Calculations on the Li$_{Al}$-V$_{N}$ complex in AlN (aluminum nitride) (charge -2, spin 1/2, about Cs symmetry, nucleus: N with 4 Al at 1.86 to 1.94 Å, 4.79 Å from the atom with the most spin, mean of 2 alike) with r2SCAN on HSE06 geometries (remark: in a test radical the isotropic part was over 25% off the all-electron value) yield an isotropic ¹⁴N hfcc of 26.6 MHz and a dipolar hyperfine coupling T of ¹⁴N (A∥ = A$_{iso}$ + 2T) of 2.01 MHz.
With HSE06, we obtain for the C$_{N}$-O$_{N}$ complex in c-boron nitride (charge +1, spin 1/2, about C1 symmetry, nucleus: N with 4 B at 1.54 to 1.59 Å, 2.6 Å from the atom with the most spin) an isotropic ¹⁴N hfcc of 5.07 MHz, a dipolar hyperfine coupling T of ¹⁴N (A∥ = A$_{iso}$ + 2T) of 3.54 MHz, a quadrupolar coupling constant C$_{Q}$ for nitrogen-14 of 0.49 MHz, an asymmetry parameter of the electric-field-gradient (EFG) tensor of 0.55, a spin-up minus spin-down electron count in the atom's Voronoi cell of 0.053 electrons and a s-projected spin magnetization within the atom's PAW sphere of 0.002 electrons.
With DD-PBE0 on HSE06 geometries, we obtain for the Ca$_{Ga}$-F$_{N}$ complex in GaN (gallium nitride) (charge 0, spin 1/2, about C1 symmetry, nucleus: N with 4 Ga at 1.93 to 1.96 Å, 1.96 Å from the atom with the most spin, the lower in isotropic coupling's size of 2 such) (remark: this charge is never the stable one) an isotropic ¹⁴N hfcc of 36.7 MHz, a dipolar hyperfine coupling T of ¹⁴N (A∥ = A$_{iso}$ + 2T) of 3.81 MHz, a quadrupolar coupling constant C$_{Q}$ for nitrogen-14 of 0.17 MHz and a spin-up minus spin-down electron count in the atom's Voronoi cell of 0.086 electrons.
With DD-PBE0 on HSE06 geometries, we obtain for the point defect Ni$_{Si}$ in orthorhombic Si$_{2}$N$_{2}$O (disilicon dinitride oxide) (space group #36) (charge 0, spin 2, about C1 symmetry, nucleus: N with 2 Si at 1.70 Å and 1 Ni at 1.84 Å, 1.84 Å from the atom with the most spin) an isotropic ¹⁴N hfcc of 10.9 MHz, a dipolar hyperfine coupling T of ¹⁴N (A∥ = A$_{iso}$ + 2T) of -1.96 MHz, a quadrupolar coupling constant C$_{Q}$ for nitrogen-14 of -0.99 MHz and a spin-up minus spin-down electron count in the atom's Voronoi cell of 0.292 electrons.
With DD-PBE0 on HSE06 geometries, we obtain for the F$_{O}$-N$_{O}$ complex in orthorhombic HfO$_{2}$ (hafnium oxide) (space group #29) (charge -1, spin 1/2, on the O site with 3 Hf at a mean 2.10 Å and the O site with 4 Hf at a mean 2.18 Å, about C1 symmetry, nucleus: N with 4 Hf at 2.09 to 2.20 Å, part of the defect, 4.64 Å from the atom with the most spin) (remark: this charge is never the stable one; the electron may be partly the host's own) an isotropic ¹⁴N hfcc of -0.02 MHz, a dipolar hyperfine coupling T of ¹⁴N (A∥ = A$_{iso}$ + 2T) of 0.03 MHz, a quadrupolar coupling constant C$_{Q}$ for nitrogen-14 of 0.67 MHz and a spin-up minus spin-down electron count in the atom's Voronoi cell of 0.000 electrons.
Calculations on Hf on Si's site next to a vacancy of N in β-Si3N4 (space group P63/m) (charge 0, spin 1/2, on the N site with 3 Si at a mean 1.73 Å, about Cs symmetry, nucleus: N with 3 Si at 1.73 to 1.74 Å, 5.29 Å from the atom with the most spin, mean of 2 alike) with PBEsol on HSE06 geometries yield an isotropic ¹⁴N hfcc of 1.73 MHz, a dipolar hyperfine coupling T of ¹⁴N (A∥ = A$_{iso}$ + 2T) of 0.17 MHz, a quadrupolar coupling constant C$_{Q}$ for nitrogen-14 of -2.21 MHz and a spin-up minus spin-down electron count in the atom's Voronoi cell of 0.003 electrons.